Calculated properties

We ran DFT (r2SCAN) on ruthenium substituting for aluminum at the Σ5 (310)[001] symmetric tilt grain boundary in θ-CuAl2 (solute concentration at the boundary of 1 atom/0.91 nm²) (remark: not checked against measurements) and found that its minimum segregation energy over all sites, relative to a substitutional site in bulk CuAl2 (negative if bound) is -0.72 eV.
We ran RPBE//r²SCAN+rVV10 on the etch reaction InF3(s) + 3 H2(g) → InH3(g) + 3 HF(g) of InF3 (bulk) (space group R-3c) (remark: only r2SCAN+rVV10 has a lab check's verdict) and found that its overall reaction energy, normalised to the number of atoms removed is 3.10 eV.
We ran r²SCAN+rVV10 on C2H2 on freestanding 1L-MoS2 (molecular adsorption, coverage 0.72 nm⁻²) and found that its E_def(surface) is 0.00 eV, its ΔE_def of the adsorbate is 0.00 eV, its interaction energy of the strained adsorbate and surface in the distortion/interaction analysis is -0.16 eV, its adsorption energy contribution from nonlocal vdW correlation is -0.11 eV, its adsorption ΔZPE is 0.01 eV and its top harmonic vibrational wavenumber of the adsorbate is 3510 1/cm.
When MoO(OH) adsorbed on Mo(110) is calculated with rev-vdW-DF2, the total net Bader charge summed over the adsorbate atoms is -1.13 e, the ΔΦ upon adsorption (1 adsorbate per 1.12 nm²) is -0.44 eV and the top harmonic vibrational frequency of the adsorbed species is 3642 1/cm.
We ran r²SCAN-D4//ωB97X-D3(BJ) on the gas-phase dissociative electron attachment e⁻ + Al(iBu)3 → Al(iBu)2⁻ + iBu (remark: not checked against measurements) and found that its thermochemical threshold Eth(0 K) is 2.15 eV.
We ran LC-ωPBE-D3(BJ)/SMD//B3LYP-D4 with no outer waters and a literature proton hydration energy on the aqueous-phase reaction MnF2(H2O)4 → MnF2(OH)(H2O)⁻ + 2 H2O + H⁺ (remark: the same calculation in ωB97M-V/SMD missed its lab check; the method's mean absolute error on like measurements is 4.1 log units) and found that its −log Ka at 25 °C is 11.0.
We ran B3LYP-D4/C-PCM on the first transition state in the aqueous cleavage of the Si-B bond of Si(OH)3-BH3⁻ (a cluster model of boron-doped silicon) by HF (3 further explicit waters, etchant at 1 mol/L, direct path with no adduct; at this point: H transfer) and found that its Si–B distance to the leaving group is 2.000 angstrom and its imaginary frequency magnitude is 481 1/cm.
We ran RPBE on r²SCAN geometries on a recoiling C atom in SiC (space group F-43m) (bonded to 4 Si, 184-atom cell at 0 K, kicked along [0.75 0.4 1], 54° from pointing at a bonded neighbour, on a line that passes 1.0 Å from the C atom 2.9 Å ahead, one trajectory after a recoil of 27.1 eV) (remark: not checked against measurements; run without spin, though a magnetic state lies lower) and found that its stored energy of the relaxed damage is 10.82 eV.
We ran hybrid DFT (HSE06) on a regular Ge-O bond near the interface of GeO2 on Ge(001) (1.4 Å into the amorphous GeO2 from interface 1, total charge 0, reaction: Ge-O + HF → Ge-F + H-O) (remark: one path at one site in one model; may include a change elsewhere in the stack; not checked against measurements) and found that its reverse activation energy is 0.62 eV.
We ran HSE06 + transition-state theory with a kT/h prefactor on a Si dangling bond (backed by two Si and one O) near the interface of SiO2 on Si0.75Ge0.25(001) strained to Si (0.7 Å into the Si0.75Ge0.25 from interface 2, total charge 0, reaction: Si• + HF → Si-F + H) (remark: one path at one site in one model; the released atom ends up bonded, not free; not checked against measurements) and found that its log10(k_forward [s⁻¹]), ZPE included, at 125 °C is 3.8, its log10(k_forward [s⁻¹]), ZPE included, at 400 °C is 7.7, its log10 of the ZPE-corrected reverse rate constant in s⁻¹ at 125 °C is -6.8 and its log10 of the ZPE-corrected reverse rate constant in s⁻¹ at 400 °C is 1.5.
We ran harmonic transition-state theory on r²SCAN+rVV10//rev-vdW-DF2 on the elementary step CH3CHNHCH3* → CH3CNHCH3* + H* on the Ni-terminated (100) surface of δ-Ni2Si (axes b < a < c) (remark: the same calculation in rev-vdW-DF2 missed its lab check on barriers) and found that its log10 kf(200 °C) in s⁻¹ is 7.0, its log10 kf(300 °C) in s⁻¹ is 8.2, its log10 kf(400 °C) in s⁻¹ is 9.1 and its lg(k_rev/s⁻¹) at 300 °C, site-normalised, unit coverages is 8.6.
When the reaction SiH2Cl2(g) → SiHCl2* + H* (dissociative adsorption) at the two atoms of one dimer (bare Ge and bare Ge) on otherwise H-covered Si(001)-2×1 (2.36 nm² cell) is calculated with transition-state theory on ωB97M-V//r²SCAN+rVV10 (remark: r2SCAN+rVV10 missed its lab check on barriers), the log₁₀ of the first-order rate constant for reaction from the adsorbed state, in s⁻¹, at 800 °C is 8.8 and the log₁₀ of the first-order rate constant for reaction from the adsorbed state, in s⁻¹, at 1000 °C is 9.3.
When gaseous Ir(C5Me5)(C2H4) (name: (ethylene)(pentamethylcyclopentadienyl)iridium) is calculated with ωB97M-V//ωB97X-D3(BJ) (remark: not checked against measurements), the first vertical ionization energy is 6.59 eV, the IE_ad is 6.15 eV, the VEA is 0.29 eV, the adiabatic electron affinity is 0.65 eV and the VDE (anion) is 0.81 eV.
We ran optB88-vdW//r²SCAN+rVV10 on a full inhibitor layer of 3-hexyne (bound by hexyne + H* → C6H11*) on amorphous HfO2 with 6.7 OH per nm² (1.19 nm² cell, 2.5 molecules per nm²) (remark: r2SCAN+rVV10 missed its lab check on layers' densities and losses; one patch of a glass that a learned potential made; this layer may not form) and found that its reaction energy per molecule, averaged over the layer is -1.85 eV and its reaction energy for returning the most weakly bound molecule to the layer is -1.81 eV.
We ran ωB97M-V//r²SCAN+rVV10 on the reaction [C2H5S2]* + MoO2Cl2 → Cl* + [C2H5S2]MoO2Cl at a full inhibitor layer of 1,2-ethanedithiol (bound by ethanedithiol + OH* → C2H5S2* + H2O; 2.7 per nm²) on OH-terminated amorphous Al2O3 (7.2 OH nm⁻²) (1.11 nm² supercell) (remark: not checked against measurements; in the adsorbed product the ligand only bridges to the surface; one patch of a glass that a learned potential made; the slab has a lower form) and found that its reaction energy from the separated reactants to the adsorbed products is -1.38 eV.
When Fe on Si's site in TiSi2 (space group Fddd) (rich limits set by the pure elements or spontaneous vacancies, ignoring other compounds) is calculated with DFT (r2SCAN) (remark: not checked against measurements), the Fe impurity formation energy in the Ti-rich limit, referenced to bulk Fe is 0.69 eV and the Fe impurity formation energy in the Si-rich limit, referenced to bulk Fe is 1.49 eV.
When an Al atom (in C9H23Al2O2; bonded to 2 O and 2 C) of the adsorbed product of the step O-SiMe3* + [AlMe2(OiPr)]2 → O-Al2Me3(OiPr)2* + SiMe4 (earlier: SiMe3(NMe2) binds at O-H and loses NMe2 as HNMe2) on OH-terminated α-cristobalite SiO2(101) bearing 4.9 single Si–OH groups per square nanometer (adsorbate coverage of 0.61 per nm²) is calculated with HSE06 ΔSCF on r²SCAN+rVV10 geometries (remark: not checked against measurements; the product may have lower forms), the core-level Al 2p3/2 binding-energy shift (relative to Al bonded to 2 O and 2 C in gaseous [AlMe2(OiPr)]2) is 0.22 eV.
When the reaction Mo(C6H6)* + H2 → Mo(H2)* + C6H6 (with the co-reactant's H-H bond parted) on amorphous Si3N4 with 4.3 NH2 and 4.3 NH per nm², carrying the product of Mo(C6H6)2 → Mo(C6H6)* + C6H6 (1.16 nm² slab cell, gas phase at 10 Pa) is calculated with transition-state theory on rev-vdW-DF2//r²SCAN+rVV10 (remark: not checked against measurements; a higher saddle may lie on the way; a lower path may exist; a structure isn't fully relaxed; includes a rearrangement of the surface; its edge-sharing tetrahedra may be unusually reactive; its electronic state is in doubt; one patch of a glass that a learned potential made; the adsorbed molecule has a nearly broken bond; the adsorbed product is no minimum; the precursor's own reaction is doubtful; the products lie above the transition state; the saddle may be that of another motion; the slab has a lower form; with estimated vibrations), the log10 of the site-normalized net reaction rate in s⁻¹ at 150 °C, with competing channels neglected is -21.8, the log10 of the site-normalized net reaction rate in s⁻¹ at 250 °C, with competing channels neglected is -17.2, the log10 of the site-normalized net reaction rate in s⁻¹ at 350 °C, with competing channels neglected is -14.1 and the log10 of the site-normalized net reaction rate in s⁻¹ at 450 °C, with competing channels neglected is -11.9.
We ran r²SCAN+rVV10 on cobalt cluster containing 6 atoms, supported on iridium(111) (lowest-energy structure lying parallel to the surface) and found that its shortest intracluster Co–Co distance is 2.50 angstrom, its shortest interatomic distance to Ir in the surface is 2.45 angstrom, its net Bader charge of the cluster is 1.69 e, its Σm_Hirshfeld over the cluster atoms (spin only) is 13.2 Bohr magnetons and its metal–support adhesion energy of the whole cluster, with the free cluster held in its adsorbed shape (positive if bound) is 15.21 eV.
When the gas-phase ion-pair formation e⁻ + TiCpMe2 → TiCpMe⁺ + CH3⁻ + e⁻ is calculated with B2GP-PLYP-D3(BJ)//ωB97X-D3(BJ) (remark: not checked against measurements), the thermochemical threshold Eth(0 K) is 8.72 eV.
We ran ωB97X-D3(BJ) on gaseous IrCp(PMe3)⁻ (doublet, anion of: (cyclopentadienyl)(trimethylphosphine)iridium) and found that its Hirshfeld charge q(Ir) is -0.25 e, its total Hirshfeld charge of the cyclopentadienyl group is -0.53 e, its Hirshfeld charge on the trimethylphosphine ligand is -0.22 e, its Hirshfeld spin on Ir is 0.74, its integrated spin density on the cyclopentadienyl moiety (Hirshfeld partitioning) is 0.14 and its Hirshfeld spin on the P(CH3)3 fragment is 0.12.
We ran harmonic transition-state theory on RPBE//rev-vdW-DF2 on Al(C2H5)3F(ads) → Al(C2H5)2F(ads) + C2H5(ads) on mixed-terminated (Al/Ir) IrAl(110) and found that its lg(k_rev/s⁻¹) at 300 °C, site-normalised, unit coverages is 1.8.
We ran harmonic transition-state theory on r²SCAN+rVV10//rev-vdW-DF2 on the reaction SiH2OCH(CH2N(CH3)2)(CH3)* → SiHOCH(CH2N(CH3)2)(CH3)* + H* on Ni/Si-terminated NiSi(010) (axes b < a < c) (remark: the same calculation in rev-vdW-DF2 missed its lab check on barriers; further bonds break past the saddle) and found that its log10 kf(200 °C) in s⁻¹ is 9.9, its log10 kf(300 °C) in s⁻¹ is 10.5, its log10 kf(400 °C) in s⁻¹ is 11.0 and its lg(k_rev/s⁻¹) at 300 °C, site-normalised, unit coverages is 5.8.
We ran DFT (r2SCAN) on an In atom (neighbours O at 2.08, 2.11 and 2.15 Å; nearest metal Zn at 2.70 Å; 2.45 Å from the defect) with the most spin in its sphere at an O vacancy holding one H (charge 0; as H on metal; the missing O was bonded to 1 In, 1 Ga and 2 Zn; nearest metals Ga at 1.8 Å, Zn at 2.3 Å, In at 2.5 Å, Zn at 2.5 Å and Ga at 3.4 Å) in amorphous In-Ga-Zn-O (In:Ga:Zn = 1:1:2) (remark: a learned potential made the glass; this form is never the stable one in HSE06) and found that its integrated s spin density within the atom's PAW sphere is 0.167 electrons, its p spin population ρp inside the atom's PAW sphere is 0.092 electrons and its d spin density integrated over the atom's PAW sphere is -0.002 electrons.